Calculated properties

* CdCl₂SSn (space group Cmcm, No. 63): r2SCAN (remark: doubtful: it includes the strain energy of another functional's geometry) formation energy from the elements -1.01 eV atom⁻¹
* S₆Te₂W₃Zr (space group Imm2, No. 44): PET-MAD-S 1.6 (machine-learned potential) (remark: doubtful: it includes the strain energy of another functional's geometry) formation energy from the elements -0.86 eV atom⁻¹
* F₅Rb₂Ti (space group Immm, No. 71): SevenNet-l3i5 (machine-learned potential) formation energy from the elements -3.16 eV atom⁻¹
* MgLa2Co2 (space group Immm): AM05 (remark: doubtful: it includes the strain energy of another functional's geometry) formation energy from the elements 0.03 eV atom⁻¹